Al2 F5 O1 W1 [I4mm], in the WTl2OF5 lattice by SOGGA11 (remark: doubtful: the average over energy may be far from the value at the Fermi level itself, and can even change the other way) → N(E) within ~0.2 eV of E_F 0.612 states/eV per atom
Co2 Fe1 Pd3 [Pmm2], -1.5% uniaxial strain parallel to [001] by AM05 → N(E) within ~0.2 eV of E_F 1.003 states/eV per atom, spin polarization around the Fermi energy -72.72 %, highest spin magnetic moment among all atomic sites 2.925 μ_B
Zn2N [P42/mnm] by DFT-r2SCAN → N(E) within ~0.2 eV of E_F 0.420 states/eV per atom
Mo1 Re1 Se4, nanosheet, uniaxial ε = +0.5% along the shortest lattice translation by DFT-PBEsol → N(E) within ~0.2 eV of E_F 0.439 states/eV per atom, E_strained − E_unstrained 0.266 meV atom⁻¹, uniaxial stress as force per unit width (positive for tension) 0.485 N/m
Se2 Ti1, nanosheet by DFT (LDA) → N(E) within ~0.2 eV of E_F 0.340 states/eV per atom
Cu5PtNi2 [I4/mmm] by LDA (VWN) → N(E) within ~0.2 eV of E_F 0.787 states/eV per atom
Ge1 Ta8 [I4/mmm] by HISS → N(E) within ~0.2 eV of E_F 0.622 states/eV per atom
Ir1 Pt5 Ta1 W1 [Amm2], in the TaWIrCo5 lattice by SG4 → N(E) within ~0.2 eV of E_F 0.604 states/eV per atom
NbAg8 [I4/mmm] by DFT-PBEsol → N(E) within ~0.2 eV of E_F 0.702 states/eV per atom, Voigt–Reuss–Hill shear modulus 30.25 GPa, VRH Young's modulus 84.03 GPa, c11 162.8 GPa, c12 86.92 GPa, c13 124.6 GPa
Mo1 Nb2 Te6 [C2/m] by DFT (LDA) (remark: doubtful) → N(E) within ~0.2 eV of E_F 0.349 states/eV per atom
Cu1 O2 Zn1 [P3m1], +2% uniaxial strain parallel to [1-100] by DFT-r2SCAN → N(E) within ~0.2 eV of E_F 0.693 states/eV per atom, Fermi velocity averaged over the Fermi surface 2.140 10⁵ m/s, E_strained − E_unstrained 1.385 meV atom⁻¹, tension-positive uniaxial stress 1.950 GPa
L12 ZrPt3 [Pm-3m] by DFT-PBEsol → N(E) within ~0.2 eV of E_F 0.162 states/eV per atom
Co4NiPt4Cu [Cm], at 3 GPa by DFT-r2SCAN → N(E) within ~0.2 eV of E_F 0.809 states/eV per atom, spin polarization around the Fermi energy -60.37 %, highest spin magnetic moment among all atomic sites 2.138 μ_B
Cu3 S4 Sb1 [P-43m], (110)-plane biaxial strain: -2% by SOGGA → N(E) within ~0.2 eV of E_F 0.210 states/eV per atom
AgSnSb [P3m1], +1% biaxial strain in the (0001) plane, other dimensions held by vdW-DF-C09 (remark: doubtful: it relaxed to a cell whose proportions differ from the given one's by over 8%) → N(E) within ~0.2 eV of E_F 0.512 states/eV per atom, Fermi velocity averaged over the Fermi surface 8.842 10⁵ m/s, E_strained − E_unstrained 2.271 meV atom⁻¹, mean biaxial stress (tension positive) 1.315 GPa
Ru1 Sc1 Sn5 [P4/mmm] by DFT-r2SCAN → N(E) within ~0.2 eV of E_F 0.480 states/eV per atom